Computed values

Ga3AlB4N8 in Cm, neutral N vacancy (site 5 of 6), 32-atom cell by HSE06 → calculated widest gap in the density of states around E_F 1.790 eV, calculated ε(lowest unoccupied) − ε(highest occupied) 0.888 eV, cell spin magnetic moment 1 μ_B, maximum spin magnetic moment on a single atom 0.073 μ_B
LaRhSi2 in P21/m by OFR2 (remark: doubtful: it includes the strain energy of another functional's geometry) → enthalpy of formation -0.95 eV/atom